Computed values

Task: estimate the DFT-HSE06 result for NiCu5 [P2/m].
Answer: DOS near EF (about ±0.2 eV) 0.269 states/eV per atom

Q: What does DFT-r2SCAN give for Nb3B2 [P4/mbm] (+2% [110] uniaxial strain)?
A: The DOS near EF (about ±0.2 eV) is 0.254 states/eV per atom, the strain-induced change in total energy is 6.035 meV per atom and the σ (uniaxial, tension positive) is 7.700 GPa.

Q: What does DFT-r2SCAN give for Mg2Sc2Cu [I4/mmm]?
A: The DOS near EF (about ±0.2 eV) is 0.610 states/eV per atom, the VRH shear modulus G is 34.36 GPa, the Young's modulus E in the Hill approximation is 86.13 GPa, the single-crystal elastic constant C11 is 106.9 GPa, the single-crystal elastic constant C12 is 32.57 GPa and the single-crystal elastic constant C13 is 48.01 GPa.

Task: estimate the DFT-r2SCAN result for Mo5Sb4 [I4/m].
Answer: DOS near EF (about ±0.2 eV) 0.575 states/eV per atom

Q: What does DFT-PBEsol give for Ta3NbW2Ag2 [Pmm2] (at a pressure of 6 GPa)?
A: The DOS near EF (about ±0.2 eV) is 0.811 states/eV per atom.

Task: estimate the DFT-r2SCAN result for Pd6S [R-3m].
Answer: DOS near EF (about ±0.2 eV) 0.841 states/eV per atom

Q: What does DFT-r2SCAN give for FeCo3Pt2Ni2 [P-4m2] (at 4 GPa)?
A: The DOS near EF (about ±0.2 eV) is 0.627 states/eV per atom, the spin polarization near the Fermi level is -58.97 % and the largest atomic spin magnetic moment is 3.220 μ_B.

Q: What does vdW-DF-cx give for HfNiSi3 [P2/m] (-0.8% biaxial strain in the (100) plane)?
A: The DOS near EF (about ±0.2 eV) is 0.181 states/eV per atom.

Q: What does r²SCAN+SOC give for Ta6PtAl [Pm-3] (fixed V6PtAl cell)?
A: The DOS near EF (about ±0.2 eV) is 0.981 states/eV per atom.

Q: What does HISS give for CeSi2 [I41/amd] (on the lattice of PuSi2)?
A: The DOS near EF (about ±0.2 eV) is 0.802 states/eV per atom.

Q: What does DFT-PBEsol give for Cu2PbSe2Te [Imm2] (on the lattice of Cu2GeSe2Te)?
A: The DOS near EF (about ±0.2 eV) is 0.478 states/eV per atom.

Task: estimate the HSEsol result for La4Co4AlGa [C2].
Answer: DOS near EF (about ±0.2 eV) 0.448 states/eV per atom

Q: What does BEEF-vdW give for RhCo4Ga5 [P4/mmm] (-1% [001] uniaxial strain)?
A: The DOS near EF (about ±0.2 eV) is 0.448 states/eV per atom, the spin polarization near the Fermi level is 28.75 % and the largest atomic spin magnetic moment is 0.292 μ_B.

Task: estimate the SCAN result for TiScO3 [Pm-3m].
Answer: DOS near EF (about ±0.2 eV) 0.567 states/eV per atom

Task: estimate the WC result for InAlAsSb [Pmmn].
Answer: DOS near EF (about ±0.2 eV) 0.389 states/eV per atom

Q: What does DFT-HSE06 give for CaLaFe4Ge4 [P4/mmm]?
A: The DOS near EF (about ±0.2 eV) is 0.367 states/eV per atom, the spin polarization near the Fermi level is -41.72 % and the largest atomic spin magnetic moment is 3.173 μ_B.

Q: What does DFT (LDA) give for TaTi2S2Se4 [P3m1]?
A: The DOS near EF (about ±0.2 eV) is 0.467 states/eV per atom.

Task: estimate the optPBE-vdW result for GdMn2Si2 [I4/mmm] ((001)-plane biaxial strain: +0.8%).
Answer: DOS near EF (about ±0.2 eV) 0.600 states/eV per atom, spin polarization near the Fermi level -20.61 %, largest atomic spin magnetic moment 6.744 μ_B, strain-induced change in total energy 1.269 meV per atom and average in-plane normal stress (+ tensile, − compressive) 1.691 GPa

Q: What does HSE12s give for TiNiPtCu [Pmmm] (at 6 GPa)?
A: The DOS near EF (about ±0.2 eV) is 0.580 states/eV per atom and the Fermi-surface average of vF is 3.579 10⁵ m/s.

Task: estimate the DFT-PBEsol result for NiRhPdGa [F-43m] ((001)-plane biaxial strain: +1%).
Answer: DOS near EF (about ±0.2 eV) 1.144 states/eV per atom, Fermi-surface average of vF 1.700 10⁵ m/s, spin polarization near the Fermi level -61.85 %, largest atomic spin magnetic moment 0.547 μ_B, magnetocrystalline anisotropy K per atom (K > 0 for an easy axis) -0.008 meV per atom and magnetocrystalline anisotropy energy density (positive for an easy axis) -0.102 MJ/m³

Q: What does HSE03 give for Fe4PtPdNi2 [Cmmm] (at a pressure of 2.5 GPa)?
A: The DOS near EF (about ±0.2 eV) is 0.463 states/eV per atom, the spin polarization near the Fermi level is -57.37 % and the largest atomic spin magnetic moment is 3.291 μ_B.

Q: What does DFT-r2SCAN give for LuYIn6 [P4/mmm] (remark: doubtful)?
A: The DOS near EF (about ±0.2 eV) is 0.384 states/eV per atom.

Task: estimate the r²SCAN+SOC result for Sr4Hg3Ga [Pmm2].
Answer: DOS near EF (about ±0.2 eV) 0.796 states/eV per atom

Q: What does r²SCAN+D3(BJ) give for LaYAsSb [R3m]?
A: The DOS near EF (about ±0.2 eV) is 0.101 states/eV per atom.

Task: estimate the DFT-HSE06 result for HfRh [P4/mmm] (on the lattice of TiRh).
Answer: DOS near EF (about ±0.2 eV) 0.661 states/eV per atom, Fermi-surface average of vF 6.368 10⁵ m/s, VRH shear modulus G 75.92 GPa, Young's modulus E in the Hill approximation 212.7 GPa, single-crystal elastic constant C11 452.2 GPa and single-crystal elastic constant C12 270.9 GPa

Task: estimate the MN15-L result for MgNbFe2 [Fm-3m].
Answer: DOS near EF (about ±0.2 eV) 0.805 states/eV per atom, Fermi-surface average of vF 2.386 10⁵ m/s, spin polarization near the Fermi level -36.87 % and largest atomic spin magnetic moment 3.223 μ_B

Task: estimate the mBEEF result for NbMoSi2C4 [P3m1].
Answer: DOS near EF (about ±0.2 eV) 0.427 states/eV per atom

Task: estimate the rev-vdW-DF2 result for WSbBi [C2/m] (remark: doubtful: it relaxed to a cell whose proportions differ from the given one's by over 8%).
Answer: DOS near EF (about ±0.2 eV) 0.509 states/eV per atom

Q: What does DFT-PBEsol give for TaMoNiAl [F-43m] (+1.5% [001] uniaxial strain)?
A: The DOS near EF (about ±0.2 eV) is 0.514 states/eV per atom, the Fermi-surface average of vF is 2.348 10⁵ m/s, the strain-induced change in total energy is 1.688 meV per atom and the σ (uniaxial, tension positive) is 2.467 GPa.

Task: estimate the vdW-DF3-opt2 result for WZrSTe3 [P3m1] (remark: doubtful).
Answer: DOS near EF (about ±0.2 eV) 0.373 states/eV per atom

Task: estimate the HISS result for MnFe4Al3 [P4/mmm] (-1% [001] uniaxial strain) (remark: doubtful: it relaxed to a cell whose proportions differ from the given one's by over 8%).
Answer: DOS near EF (about ±0.2 eV) 0.204 states/eV per atom, spin polarization near the Fermi level -5.41 %, largest atomic spin magnetic moment 4.194 μ_B, strain-induced change in total energy 9.491 meV per atom and σ (uniaxial, tension positive) 5.680 GPa

Q: What does vdW-DF give for PtTa2Te6 [C2/m] (at a pressure of 1 GPa)?
A: The DOS near EF (about ±0.2 eV) is 0.444 states/eV per atom.